First-principles data

Crystal, System, Method, Remark, Result
a-SiOCN containing 11 at.% H (Si40O40N18C10H14 cell), "reaction Si-C + HF → Si-F + H-C of one molecule with one Si-C bond, at one 1.84 Å bond picked for a low transition state, with the attacked Si bonded to 2 O, 1 N and 1 C, and the leaving C to 4 Si at angles of 96°, 103° and 119° to the bond", rev-vdW-DF2 on r2SCAN+rVV10 geometries, the same calculation in r2SCAN+rVV10 missed its lab check on reaction energies; the glass is a bond-switching model, reaction energy relative to the gas-phase molecule and the pristine glass (negative = exothermic) -1.15 eV
amorphous Si3N4 with 4.3 NH2 and 4.3 NH per nm², "reaction N-H* + SiCl4 → N-SiCl3* + HCl, 1.16 nm² cell", ωB97M-V//r2SCAN+rVV10, not checked against measurements; its edge-sharing tetrahedra may be unusually reactive; one patch of a glass that a learned potential made; the slab has a lower form, "ΔE, separated reactants → separated products -0.64 eV"
dissociation of adsorbed MoO2Cl2 into MoOCl2* and O* on Si-terminated Mo3Si(110), -, optB88-vdW//rev-vdW-DF2, this method puts whole depositions too far uphill, energy of reaction with all species adsorbed separately 0.02 eV
amorphous SiO2 with 4.1 OH per nm², "reaction Mo(cht)(CO)3 → Mo(cht)(CO)2* + CO (Mo(cht)(CO)3 = tricarbonyl(cycloheptatriene)molybdenum) at a full inhibitor layer of bis(dimethylamino)dimethylsilane (bound by SiMe2(NMe2)2 + H* → SiC4H12N* + C2H7N; 2.1 per nm²), 1.45 nm² cell", optB88-vdW//r2SCAN+rVV10, not checked against measurements; one patch of a glass that a learned potential made; other bonds change too; the slab has a lower form, "adsorbed-product state energy with respect to the isolated reactants 0.71 eV; ΔE, separated reactants → separated products 0.89 eV"